DFT results

triclinic W3Li4Na2O12 (space group P-1, No. 2); MACE-MPA-0 (machine-learned potential); transverse speed of sound in a polycrystal: 1.707 km/s; elastic Debye temperature: 226.7 K
triclinic Zn2SiGeP3Sb (space group P1, No. 1); r2SCAN; transverse speed of sound in a polycrystal: 3.369 km/s; elastic Debye temperature: 401.2 K
monoclinic AlW3Mo2 (space group Cm, No. 8); SevenNet-0 (machine-learned potential); transverse speed of sound in a polycrystal: 1.467 km/s; elastic Debye temperature: 197.8 K
monoclinic Cu2MgSiS2TeSe (space group Cm, No. 8); MACE-MPA-0 (machine-learned potential); transverse speed of sound in a polycrystal: 2.224 km/s; elastic Debye temperature: 265.3 K
Na3LiMn2Br4Cl4 (space group Pm); HSE06; transverse speed of sound in a polycrystal: 1.762 km/s; elastic Debye temperature: 196.9 K
monoclinic AuCuNi8 (space group C2/m, No. 12); PET-OMat-S (machine-learned potential); transverse speed of sound in a polycrystal: 2.603 km/s; elastic Debye temperature: 383.8 K
NbMo3Co4Si4 (space group Pm); PET-OMat-S (machine-learned potential); transverse speed of sound in a polycrystal: 3.888 km/s; elastic Debye temperature: 550.9 K
Ba3Hf3As2P4 (space group P-1); PET-OMat-S (machine-learned potential); transverse speed of sound in a polycrystal: 2.514 km/s; elastic Debye temperature: 282.3 K
Ba2Y2Te3SeH2 (space group Fmmm); PET-OMAD-S (machine-learned potential); transverse speed of sound in a polycrystal: 2.218 km/s; elastic Debye temperature: 238.5 K
monoclinic GaAl3AsP2Bi (space group Cm, No. 8); GFN1-xTB (tight binding); transverse speed of sound in a polycrystal: 2.392 km/s; elastic Debye temperature: 272.1 K
Zr3Ti2Pt (space group Cmmm); EAM (force field) (remark: doubtful: it relaxed to a cell whose proportions differ from the given one's by over 8%); transverse speed of sound in a polycrystal: 1.879 km/s; elastic Debye temperature: 233.2 K
monoclinic Co4Ir8MoTa3 (space group Cm, No. 8); MACE-MPA-0 (machine-learned potential); transverse speed of sound in a polycrystal: 2.868 km/s; elastic Debye temperature: 394.8 K
orthorhombic Pb2Sb2O4ICl (space group Amm2, No. 38); MACE-MPA-0 (machine-learned potential); transverse speed of sound in a polycrystal: 1.166 km/s; elastic Debye temperature: 141.0 K
tetragonal CuCo4 (space group I4/m, No. 87); PBEsol; transverse speed of sound in a polycrystal: 3.309 km/s; elastic Debye temperature: 501.5 K
orthorhombic CaNaClBr2 (space group Cmcm, No. 63); PBEsol; transverse speed of sound in a polycrystal: 1.622 km/s; elastic Debye temperature: 180.6 K
orthorhombic AgAu2Y3CdMg2 (space group Amm2, No. 38); MACE-MPA-0 (machine-learned potential); transverse speed of sound in a polycrystal: 1.809 km/s; elastic Debye temperature: 211.5 K
monoclinic Cu2Au6Ag2Mn (space group C2/m, No. 12); MACE-MPA-0 (machine-learned potential); transverse speed of sound in a polycrystal: 1.392 km/s; elastic Debye temperature: 183.0 K
Cd2Zn4S2Te3Se (space group C2); PET-OMat-S (machine-learned potential); transverse speed of sound in a polycrystal: 1.931 km/s; elastic Debye temperature: 221.9 K
orthorhombic Sr3SeTe2 (space group Immm, No. 71); PBEsol; transverse speed of sound in a polycrystal: 2.213 km/s; elastic Debye temperature: 225.8 K
monoclinic Al2ScY3N6 (space group C2/m, No. 12); MACE-MPA-0 (machine-learned potential); transverse speed of sound in a polycrystal: 4.258 km/s; elastic Debye temperature: 603.9 K
Co8P8Te5Se3 (space group P1); PBEsol; transverse speed of sound in a polycrystal: 3.776 km/s; elastic Debye temperature: 497.6 K
monoclinic IrRuS4 (space group P2_1/c, No. 14); MACE-MPA-0 (machine-learned potential); transverse speed of sound in a polycrystal: 4.131 km/s; elastic Debye temperature: 549.2 K
Nb4Mn6SiGe (space group P-3m1); PET-OMat-S (machine-learned potential); transverse speed of sound in a polycrystal: 3.118 km/s; elastic Debye temperature: 433.4 K
monoclinic ordered Rb0.2Na0.8I (space group C2/m, No. 12); PBEsol; transverse speed of sound in a polycrystal: 1.423 km/s; elastic Debye temperature: 143.3 K
monoclinic Be2Cd5ZnS4Te4 (space group Cm, No. 8); PET-OMAD-S+D3(BJ) (machine-learned potential); transverse speed of sound in a polycrystal: 1.901 km/s; elastic Debye temperature: 218.8 K
MnCuFe8Pd4Ni2 (space group I4/mmm); PET-OMat-S (machine-learned potential); transverse speed of sound in a polycrystal: 2.769 km/s; elastic Debye temperature: 392.4 K
tetragonal La4PSeS2 (space group I-4m2, No. 119); r2SCAN; transverse speed of sound in a polycrystal: 2.789 km/s; elastic Debye temperature: 308.4 K
Ta5NbTe8 (space group Pm); PET-OMat-S (machine-learned potential); transverse speed of sound in a polycrystal: 1.896 km/s; elastic Debye temperature: 211.0 K
Sr2Mg2AgAu3Zn2 (space group C2); PET-MAD-S 1.6 (machine-learned potential); transverse speed of sound in a polycrystal: 1.493 km/s; elastic Debye temperature: 177.8 K
triclinic Sn3Pt4GeSe4 (space group P1, No. 1); PET-OMat-S (machine-learned potential); transverse speed of sound in a polycrystal: 2.223 km/s; elastic Debye temperature: 268.3 K
orthorhombic Zn3MgCa2Sr2 (space group Fmmm, No. 69); MACE-MPA-0 (machine-learned potential); transverse speed of sound in a polycrystal: 2.152 km/s; elastic Debye temperature: 230.7 K
TaVGe (space group P-62m); r2SCAN; transverse speed of sound in a polycrystal: 3.121 km/s; elastic Debye temperature: 415.9 K